Within HSE06+BSE, α-KrF2 [I4/mmm] (at 1 GPa) is found to have an Eb (lowest direct exciton) of 4.275 eV and a first bright exciton energy EX of 4.599 eV.
O11Sb2SrTa2 [Cm, #8] was studied in ωB97X, where its theoretical band-gap energy equals 8.86 eV.
Al2Pu [Cmmm, #65] was studied in PBEsol+SOC, where its theoretical band-gap energy equals 0.00 eV. Experimentally, Al2Pu (MgCu2 type, Fd-3m) has a band gap of 0 eV (metallic, no gap).
S4SiZr [I41/amd, #141] (at 4 GPa) was studied in r2SCAN meta-GGA, where its atomic volume equals 20.4 Å3/atom.
FeRu3 [I4/mmm, #139] was studied in r2SCAN meta-GGA (remark: not the ground state), where its elastic tensor component C12 equals 184.2 GPa, its elastic tensor component C13 equals 233.1 GPa, its elastic tensor component C33 equals 357.9 GPa, its elastic tensor component C44 equals 181.1 GPa, its maximum atom-resolved spin moment equals 2.832 Bohr magnetons and its polycrystalline Poisson's ratio ν (Hill average) equals 0.298.
Within HSE06 hybrid DFT, Co3Cu2Pt2 [C2/m, #12] is found to have a theoretical band-gap energy of 0.00 eV.
Ga3Se4 [R-3m] was studied in r2SCAN meta-GGA, where its theoretical band-gap energy equals 0.00 eV.
Mg2NbO3 [P-3m1] was studied in RPA@r2SCAN, where its formation energy per atom equals -2.63 eV per atom.
Within GGA-PBEsol, Co2Ga4NiY [R-3m, #166] (-1% uniaxial strain along [0001]) is found to have a theoretical band-gap energy of 0.00 eV.
Al2CuNi [P4/mmm, #123] (-1% biaxial strain in the (001) plane) was studied in PET-OMAD-S (machine-learned potential), where its total energy per atom referenced to zero strain equals 0.595 meV/atom and its mean biaxial stress (tension positive) equals -0.746 GPa.
Ag2HgSiS4 [Pmn21] was studied in MGGAC, where its orientationally averaged effective hole mass (harmonic average) equals 1.007 m₀ and its median optical transition energy E_med equals 6.435 eV.
Within LAK, Ag2CdSSnTe3 [Cm, #8] (Cm order with 50% unlike pairs) (remark: doubtful: it includes the strain energy of another functional's geometry) is found to have a configurational energy relative to the ordered Cm structure containing 67% unlike pairs of -0.669 meV/atom.
CoSiTi [P-62m, #189] was studied in vdW-DF-cx, where its theoretical band-gap energy equals 0.00 eV.
La3O14Ta2Y3 [C2, #5] was studied in MACE-MPA-0 (machine-learned potential) (remark: without LO-TO splitting), where its highest optical phonon frequency at Γ equals 816 cm⁻¹.
Within r2SCAN meta-GGA, La2Y3LuO9 [P3m1] is found to have an atomic volume of 14.4 Å3/atom.
La3MgO [Pm-3m, #221] was studied in MACE-MPA-0 (machine-learned potential) (remark: without LO-TO splitting), where its highest optical phonon frequency at Γ equals 215 cm⁻¹.
Within r2SCAN meta-GGA, Hg4Pb3STe6 [R3m, #160] (on the lattice of Cd3Hg4STe6) is found to have an average nearest-neighbor distance of 2.787 Å and a Pb-site bond length averaged over the 4 nearest neighbours of 2.967 Å.
SnTe2 [Pa-3, #205] (+3% biaxial strain in the (111) plane) was studied in PET-OMat-S (machine-learned potential), where its total energy per atom referenced to zero strain equals 5.833 meV/atom and its mean biaxial stress (tension positive) equals 0.851 GPa.
Within DFT-LDA, AsInMgSe [R3m, #160] (remark: doubtful: it includes the strain energy of another functional's geometry) is found to have a formation energy per atom of -0.66 eV per atom.
CuAu-ordered GaP0.5As0.5 was studied in PBEsol+D3(BJ), where its lowest zone-centre optic mode frequency (negative when imaginary) equals 79.02 cm⁻¹.
Within HSE06+D3, Te2O2SeS [Pm] (+1% biaxial strain in the (001) plane) is found to have a strong-absorption onset (α = 10 μm⁻¹) of 3.172 eV, a R(589 nm) of 25.08 %, a 589 nm refractive index of 3.007, an imaginary part of the refractive index at 589 nm of 0.000, a 193 nm refractive index of 1.525 and an imaginary part of the refractive index at 193 nm of 1.913.
Within HSE06+D3(BJ), 2H-Se2Ta [P63/mmc, #194] (+2.4% uniaxial strain along [1-100], other dimensions held) is found to have a theoretical band-gap energy of 0.00 eV. Measurements on unstrained Se2Ta (2H, P63/mmc) find a band gap of 0 eV (a metal, no gap).
BiEuLi [P63/mmc, #194] (on the lattice of LiBaBi) was studied in r2SCAN meta-GGA, where its electron spin polarization in an energy window around EF equals 99.90 % and its maximum atom-resolved spin moment equals 6.616 Bohr magnetons.
Within HSE06+BSE, COScY [P63mc, #186] is found to have a median optical transition energy E_med of 4.534 eV.